Simulation summary

| Formula | Case | Method | Remark | Result |
|---|---|---|---|---|
| aqueous cleavage of the Si-O bond of Si(OSi(OH)3)2(OH)-OSi(OH)3 (a cluster model of SiO2) by HF2⁻ | 3 further explicit waters, etchant at 1 mol/L, associative path | r2SCAN-D4/SMD//B3LYP-D4 | this method missed its lab check | Gibbs energy of the reactant complex relative to the separated reactants (25 °C) -21.1 kJ/mol; Gibbs energy of the first transition state relative to the separated reactants (Si-F forms and H transfer, 25 °C) 30.0 kJ/mol; Gibbs energy of the intermediate relative to the separated reactants (adduct, 25 °C) 16.9 kJ/mol; Gibbs energy of the second transition state relative to the separated reactants (Si-O breaks and H transfer, 25 °C) 20.6 kJ/mol; Gibbs energy of the product complex relative to the separated reactants (25 °C) -12.8 kJ/mol |
| oxidative reaction of CH3C(O)OOH with the Ge–Ge linkage of Ge(GeH3)(OH)2–GeH3 (a molecular model of germanium) in aqueous medium | 3 further explicit waters, etchant at 1 mol/L, multistep oxidation | ωB97M-V/C-PCM//B3LYP-D4 | this method missed its lab check | Gibbs energy of the reactant complex relative to the separated reactants (25 °C) 24.4 kJ/mol; Gibbs energy of the first transition state relative to the separated reactants (Ge-O forms and 2 H transfers, 25 °C) 85.4 kJ/mol; Gibbs energy of the intermediate relative to the separated reactants (adduct, 25 °C) 69.4 kJ/mol; Gibbs energy of the second transition state relative to the separated reactants (Ge-O forms, Ge-Ge breaks and O-O breaks, 25 °C) 121.8 kJ/mol; Gibbs energy of the product complex relative to the separated reactants (25 °C) -357.4 kJ/mol |
| aqueous oxidation of the Si-Si bond of SiH2(OH)-Si(SiH3)2GeH3 (a cluster model of SiGe) by peracetic acid | 3 further explicit waters, etchant at 1 mol/L, multistep oxidation | ωB97M-V/SMD//B3LYP-D4 | this method missed its lab check | Gibbs energy of the reactant complex relative to the separated reactants (25 °C) 18.9 kJ/mol; Gibbs energy of the first transition state relative to the separated reactants (Si-O forms and H transfer, 25 °C) 78.2 kJ/mol; Gibbs energy of the intermediate relative to the separated reactants (adduct, 25 °C) 67.3 kJ/mol; Gibbs energy of the second transition state relative to the separated reactants (Si-O forms, Si-Si breaks and O-O breaks, 25 °C) 79.4 kJ/mol; Gibbs energy of the product complex relative to the separated reactants (25 °C) -487.7 kJ/mol |
| Si(SiH3)2(OH)-SiH3 + HF + AcOH (aqueous Si–Si cleavage, Si cluster model) | 3 further explicit waters, etchant at 1 mol/L, its parts already together, associative path | r2SCAN-D4/SMD//B3LYP-D4 | this method missed its lab check | Gibbs energy of the reactant complex relative to the separated reactants (25 °C) 17.2 kJ/mol; Gibbs energy of the first transition state relative to the separated reactants (Si-F forms, 25 °C) 63.6 kJ/mol; Gibbs energy of the intermediate relative to the separated reactants (adduct, 25 °C) 53.0 kJ/mol; Gibbs energy of the second transition state relative to the separated reactants (Si-Si breaks and H transfer, 25 °C) 87.6 kJ/mol; Gibbs energy of the product complex relative to the separated reactants (25 °C) -71.8 kJ/mol |
| wet-etch step in which aqueous H2O2 breaks the Ge-O bond of the GeO2 cluster model Ge(OH)3-OGeH3 while keeping its own O-O bond | 3 further explicit waters, etchant at 1 mol/L, associative path | ωB97M-V/SMD//B3LYP-D4 | this method missed its lab check | Gibbs energy of the reactant complex relative to the separated reactants (25 °C) 20.1 kJ/mol; Gibbs energy of the first intermediate relative to the separated reactants (adduct, 25 °C) 45.4 kJ/mol; Gibbs energy of the second transition state relative to the separated reactants (H transfer, 25 °C) 55.4 kJ/mol; Gibbs energy of the second intermediate relative to the separated reactants (adduct, 25 °C) 55.2 kJ/mol; Gibbs energy of the third intermediate relative to the separated reactants (adduct, 25 °C) 37.4 kJ/mol; Gibbs energy of the fourth transition state relative to the separated reactants (Ge-O breaks, 25 °C) 46.9 kJ/mol |
| the aqueous cleavage of the Si-Si bond of Si(SiH3)F2-SiH3 (a cluster model of silicon) by water (helped by F⁻) | 3 further explicit waters, etchant at 1 mol/L, associative path | r2SCAN-D4/SMD//B3LYP-D4 | this method missed its lab check | Gibbs energy of the reactant complex relative to the separated reactants (25 °C) 23.0 kJ/mol; Gibbs energy of the first transition state relative to the separated reactants (Si-O forms and 2 H transfers, 25 °C) 31.0 kJ/mol; Gibbs energy of the first intermediate relative to the separated reactants (adduct, 25 °C) 3.4 kJ/mol; Gibbs energy of the second transition state relative to the separated reactants (Si-Si breaks, 25 °C) 48.8 kJ/mol; Gibbs energy of the second intermediate relative to the separated reactants (with the bond broken and a new group on the center, 25 °C) 34.8 kJ/mol; Gibbs energy of the product complex relative to the separated reactants (25 °C) -102.7 kJ/mol |
| HCl-mediated Ge–O bond scission in the GeO2 model cluster Ge(OH)F2-OGe(OH)3 in water | 3 further explicit waters, etchant at 1 mol/L, its parts already together, associative path | ωB97M-V/C-PCM//B3LYP-D4 | this method missed its lab check | Gibbs energy of the reactant complex relative to the separated reactants (25 °C) 21.7 kJ/mol; Gibbs energy of the first transition state relative to the separated reactants (Ge-Cl forms, 25 °C) 16.6 kJ/mol; Gibbs energy of the first intermediate relative to the separated reactants (adduct, 25 °C) -8.5 kJ/mol; Gibbs energy of the second transition state relative to the separated reactants (Ge-O forms and H transfer, 25 °C) 8.6 kJ/mol; Gibbs energy of the second intermediate relative to the separated reactants (adduct, 25 °C) -11.8 kJ/mol; Gibbs energy of the third transition state relative to the separated reactants (2 H transfers, 25 °C) 2.8 kJ/mol |
| Si–O bond cleavage in SiF3-OGe(OH)3 (a cluster model of SiGe oxide) by aqueous OH⁻ | 3 further explicit waters, etchant at 1 mol/L, associative path | LC-ωPBE-D3(BJ)/SMD//B3LYP-D4 | this method missed its lab check | Gibbs energy of the reactant complex relative to the separated reactants (25 °C) -15.4 kJ/mol; Gibbs energy of the first transition state relative to the separated reactants (Si-O forms and H transfer, 25 °C) 1.6 kJ/mol; Gibbs energy of the first intermediate relative to the separated reactants (adduct, 25 °C) -82.3 kJ/mol; Gibbs energy of the second transition state relative to the separated reactants (Si-O forms, 25 °C) -45.2 kJ/mol; Gibbs energy of the second intermediate relative to the separated reactants (adduct, 25 °C) -47.5 kJ/mol; Gibbs energy of the third transition state relative to the separated reactants (3 H transfers, 25 °C) -25.7 kJ/mol |
| Si–N scission reaction between F⁻ and a water-solvated silicon nitride cluster (Si(OH)2F-NHSiH3) | 3 further explicit waters, etchant at 1 mol/L, associative path | ωB97M-V/SMD//B3LYP-D4 | this method missed its lab check | Gibbs energy of the reactant complex relative to the separated reactants (25 °C) 13.5 kJ/mol; Gibbs energy of the first transition state relative to the separated reactants (Si-F forms, 25 °C) 20.7 kJ/mol; Gibbs energy of the first intermediate relative to the separated reactants (adduct, 25 °C) -1.3 kJ/mol; Gibbs energy of the second transition state relative to the separated reactants (H transfer, 25 °C) 58.1 kJ/mol; Gibbs energy of the second intermediate relative to the separated reactants (adduct, 25 °C) 49.8 kJ/mol; Gibbs energy of the third intermediate relative to the separated reactants (adduct, 25 °C) 29.5 kJ/mol |
| aqueous-phase HF attack cleaving the Ti–N linkage of the Ti(OH)3-NHTi(OH)3 cluster representing an oxidized titanium nitride surface | 3 further explicit waters, etchant at 1 mol/L, a path on which the metal first binds the new group | PBE0-D3(BJ)/SMD//B3LYP-D4 | this method missed its lab check; includes the metal's uptake of water; the metal may hold too few waters; forms with a further bridge, which can be much lower, were left out | Gibbs energy of the reactant complex relative to the separated reactants (25 °C) -25.7 kJ/mol; Gibbs energy of the first transition state relative to the separated reactants (Ti-F forms, 25 °C) -11.9 kJ/mol; Gibbs energy of the intermediate relative to the separated reactants (with the bond whole and a new group other than water on the metal, 25 °C) -45.8 kJ/mol; Gibbs energy of the second transition state relative to the separated reactants (Ti-N breaks, 25 °C) -29.8 kJ/mol; Gibbs energy of the product complex relative to the separated reactants (25 °C) -103.0 kJ/mol |
| aqueous-phase reaction of H2F3⁻ with SiH2(SiH3)-SiH3 (Si cluster model) that breaks the Si-Si bond | 3 further explicit waters, etchant at 1 mol/L, associative path | PBE0-D3(BJ)/SMD//B3LYP-D4 | this method missed its lab check | Gibbs energy of the reactant complex relative to the separated reactants (25 °C) 30.3 kJ/mol; Gibbs energy of the first transition state relative to the separated reactants (Si-F forms and 2 H transfers, 25 °C) 73.6 kJ/mol; Gibbs energy of the intermediate relative to the separated reactants (adduct, 25 °C) 68.4 kJ/mol; Gibbs energy of the second transition state relative to the separated reactants (Si-Si breaks and 2 H transfers, 25 °C) 107.0 kJ/mol; Gibbs energy of the product complex relative to the separated reactants (25 °C) -28.9 kJ/mol |
| the aqueous cleavage of the Si-N bond of Si(CH3)(NH2)2-NHSiH3 (a cluster model of SiCN) by acid hydrolysis with H3O⁺ | 3 further explicit waters, etchant at 1 mol/L, associative path | LC-ωPBE-D3(BJ)/SMD//B3LYP-D4 | this method missed its lab check | Gibbs energy of the reactant complex relative to the separated reactants (25 °C) -21.5 kJ/mol; Gibbs energy of the first transition state relative to the separated reactants (Si-O forms, 25 °C) -5.0 kJ/mol; Gibbs energy of the first intermediate relative to the separated reactants (adduct, 25 °C) -20.3 kJ/mol; Gibbs energy of the second intermediate relative to the separated reactants (adduct, 25 °C) -8.6 kJ/mol; Gibbs energy of the third transition state relative to the separated reactants (H transfer, 25 °C) 1.3 kJ/mol; Gibbs energy of the third intermediate relative to the separated reactants (adduct, 25 °C) -48.8 kJ/mol |
| wet-chemical Si-H bond oxidation by aqueous H2O2 in a Si(SiH3)3-H cluster representing silicon | 3 further explicit waters, etchant at 1 mol/L, multistep oxidation | r2SCAN-D4/SMD//B3LYP-D4 | this method missed its lab check | Gibbs energy of the reactant complex relative to the separated reactants (25 °C) 29.4 kJ/mol; Gibbs energy of the first transition state relative to the separated reactants (Si-O forms and 2 H transfers, 25 °C) 98.0 kJ/mol; Gibbs energy of the intermediate relative to the separated reactants (adduct, 25 °C) 96.2 kJ/mol; Gibbs energy of the second transition state relative to the separated reactants (H-O forms, Si-H breaks and O-O breaks, 25 °C) 112.8 kJ/mol; Gibbs energy of the product complex relative to the separated reactants (25 °C) -377.7 kJ/mol |
| neutral aqueous hydrolysis of the Si–N linkage in a Si(NHSiH3)(OSiH3)(OH)-NHSiH3 cluster representing silicon oxynitride | 3 further explicit waters, in pure water, associative path | LC-ωPBE-D3(BJ)/SMD//B3LYP-D4 | this method missed its lab check | Gibbs energy of the reactant complex relative to the separated reactants (25 °C) 16.3 kJ/mol; Gibbs energy of the first intermediate relative to the separated reactants (adduct, 25 °C) 84.6 kJ/mol; Gibbs energy of the second intermediate relative to the separated reactants (adduct, 25 °C) 27.5 kJ/mol; Gibbs energy of the product complex relative to the separated reactants (25 °C) -9.8 kJ/mol |
| the aqueous cleavage of the Zr-O bond of ZrF3-OZr(OH)3 (a cluster model of ZrO2) by HF2⁻ | 3 further explicit waters, etchant at 1 mol/L, a path on which the metal first binds the new group | ωB97M-V/SMD//B3LYP-D4 | this method missed its lab check; includes the metal's uptake of water; the metal may hold too few waters; forms with a further bridge, which can be much lower, were left out | Gibbs energy of the reactant complex relative to the separated reactants (25 °C) -83.1 kJ/mol; Gibbs energy of the first transition state relative to the separated reactants (Zr-F forms and H transfer, 25 °C) -65.4 kJ/mol; Gibbs energy of the first intermediate relative to the separated reactants (with the bond whole and a new group other than water on the metal, 25 °C) -139.7 kJ/mol; Gibbs energy of the second transition state relative to the separated reactants (Zr-F forms and H transfer, 25 °C) -94.7 kJ/mol; Gibbs energy of the second intermediate relative to the separated reactants (with the bond whole and a new group other than water on the metal, 25 °C) -170.9 kJ/mol; Gibbs energy of the third transition state relative to the separated reactants (2 H transfers, 25 °C) -133.2 kJ/mol |
| aqueous oxidation of the Si-H bond of Si(SiH3)(PH2)(OH)-H (a cluster model of silicon with phosphorus) by H2O2 | 3 further explicit waters, etchant at 1 mol/L, multistep oxidation | LC-ωPBE-D3(BJ)/SMD//B3LYP-D4 | this method missed its lab check | Gibbs energy of the reactant complex relative to the separated reactants (25 °C) 21.4 kJ/mol; Gibbs energy of the intermediate relative to the separated reactants (adduct, 25 °C) 80.5 kJ/mol; Gibbs energy of the second transition state relative to the separated reactants (H-O forms, Si-H breaks, O-O breaks and H transfer, 25 °C) 136.2 kJ/mol; Gibbs energy of the product complex relative to the separated reactants (25 °C) -425.9 kJ/mol |
| aqueous cleavage of the Si-O bond of Si(OH)3-OSO2OH (a cluster model of SiO2 in sulfuric acid) by OH⁻ | 3 further explicit waters, etchant at 1 mol/L, associative path | LC-ωPBE-D3(BJ)/SMD//B3LYP-D4 | this method missed its lab check | Gibbs energy of the reactant complex relative to the separated reactants (25 °C) -134.1 kJ/mol; Gibbs energy of the first transition state relative to the separated reactants (Si-O forms, 25 °C) -94.5 kJ/mol; Gibbs energy of the intermediate relative to the separated reactants (adduct, 25 °C) -107.1 kJ/mol; Gibbs energy of the second transition state relative to the separated reactants (Si-O breaks and 2 H transfers, 25 °C) -97.6 kJ/mol; Gibbs energy of the product complex relative to the separated reactants (25 °C) -140.6 kJ/mol |
| reaction of GeH3-OH with the HF2⁻ ion in water that breaks the Ge-O bond | 3 further explicit waters, etchant at 1 mol/L, associative path | ωB97M-V/C-PCM//B3LYP-D4 | this method missed its lab check | Gibbs energy of the reactant complex relative to the separated reactants (25 °C) 19.7 kJ/mol; Gibbs energy of the intermediate relative to the separated reactants (adduct, 25 °C) 19.4 kJ/mol; Gibbs energy of the product complex relative to the separated reactants (25 °C) 7.5 kJ/mol |
| Si–N bond-breaking reaction between H2PO4⁻ and a cluster mimicking silicon nitride (Si(NH2)2(OH)-NHSiH3) under aqueous conditions | 3 further explicit waters, etchant at 1 mol/L, associative path | ωB97M-V/SMD//B3LYP-D4 | this method missed its lab check | Gibbs energy of the reactant complex relative to the separated reactants (25 °C) 9.1 kJ/mol; Gibbs energy of the first transition state relative to the separated reactants (Si-O forms and H transfer, 25 °C) 40.2 kJ/mol; Gibbs energy of the first intermediate relative to the separated reactants (adduct, 25 °C) -26.5 kJ/mol; Gibbs energy of the second transition state relative to the separated reactants (H transfer, 25 °C) 0.0 kJ/mol; Gibbs energy of the second intermediate relative to the separated reactants (adduct, 25 °C) -11.7 kJ/mol; Gibbs energy of the product complex relative to the separated reactants (25 °C) -24.0 kJ/mol |
| the aqueous cleavage of the Ge-N bond of Ge(OH)3-NHGe(OH)3 (a cluster model of the oxidised surface of a nitride of Ge) by HF2⁻ | 3 further explicit waters, etchant at 1 mol/L, associative path | ωB97M-V/C-PCM//B3LYP-D4 | this method missed its lab check | Gibbs energy of the reactant complex relative to the separated reactants (25 °C) 34.2 kJ/mol; Gibbs energy of the first intermediate relative to the separated reactants (adduct, 25 °C) -7.5 kJ/mol; Gibbs energy of the second transition state relative to the separated reactants (H transfer, 25 °C) 20.3 kJ/mol; Gibbs energy of the second intermediate relative to the separated reactants (adduct, 25 °C) -20.0 kJ/mol; Gibbs energy of the third transition state relative to the separated reactants (Ge-N breaks, 25 °C) 5.9 kJ/mol; Gibbs energy of the product complex relative to the separated reactants (25 °C) -13.3 kJ/mol |
| reaction of PH(O)(OCH2CH3)-OCH2CH3 with the OH⁻ ion in water that breaks the P-O bond | 3 further explicit waters, etchant at 1 mol/L, associative path | PBE0-D3(BJ)/SMD//B3LYP-D4 | this method missed its lab check | Gibbs energy of the reactant complex relative to the separated reactants (25 °C) 30.5 kJ/mol; Gibbs energy of the first transition state relative to the separated reactants (P-O forms, 25 °C) 70.9 kJ/mol; Gibbs energy of the intermediate relative to the separated reactants (adduct, 25 °C) 45.5 kJ/mol; Gibbs energy of the second transition state relative to the separated reactants (P-O breaks and 2 H transfers, 25 °C) 53.7 kJ/mol; Gibbs energy of the product complex relative to the separated reactants (25 °C) -66.7 kJ/mol |
| wet-etch step in which HF2⁻(aq) cleaves the Si-Si bond of SiH3-SiH3 (cluster model of Si) | 3 further explicit waters, etchant at 1 mol/L, associative path | ωB97M-V/C-PCM//B3LYP-D4 | this method missed its lab check | Gibbs energy of the reactant complex relative to the separated reactants (25 °C) 32.3 kJ/mol; Gibbs energy of the first transition state relative to the separated reactants (Si-F forms and 2 H transfers, 25 °C) 70.8 kJ/mol; Gibbs energy of the first intermediate relative to the separated reactants (adduct, 25 °C) 62.2 kJ/mol; Gibbs energy of the second intermediate relative to the separated reactants (with the bond broken and a new group on the center, 25 °C) 86.8 kJ/mol; Gibbs energy of the third intermediate relative to the separated reactants (with the bond broken and a new group on the center, 25 °C) 93.4 kJ/mol; Gibbs energy of the product complex relative to the separated reactants (25 °C) -74.8 kJ/mol |
| the aqueous cleavage of the Si-O bond of Si(OH)F2-OSiH3 (a cluster model of SiO2) by HF | 3 further explicit waters, etchant at 1 mol/L, associative path | r2SCAN-D4/SMD//B3LYP-D4 | this method missed its lab check | Gibbs energy of the reactant complex relative to the separated reactants (25 °C) 14.0 kJ/mol; Gibbs energy of the first transition state relative to the separated reactants (Si-F forms and 2 H transfers, 25 °C) 29.0 kJ/mol; Gibbs energy of the first intermediate relative to the separated reactants (adduct, 25 °C) 2.1 kJ/mol; Gibbs energy of the second intermediate relative to the separated reactants (adduct, 25 °C) 25.7 kJ/mol; Gibbs energy of the third transition state relative to the separated reactants (Si-O breaks, 25 °C) 26.4 kJ/mol; Gibbs energy of the product complex relative to the separated reactants (25 °C) 13.4 kJ/mol |
| GeH3-SnH3 + HO2⁻ reaction in aqueous solution (Ge–Sn bond oxidation, GeSn cluster model) | 3 further explicit waters, etchant at 1 mol/L, one-step oxidation | ωB97M-V/C-PCM//B3LYP-D4 | this method missed its lab check | Gibbs energy of the reactant complex relative to the separated reactants (25 °C) 28.7 kJ/mol; Gibbs energy of the transition state relative to the separated reactants (Ge-O forms, Sn-O forms, Ge-Sn breaks, O-O breaks and H transfer, 25 °C) 96.6 kJ/mol; Gibbs energy of the product complex relative to the separated reactants (25 °C) -327.0 kJ/mol |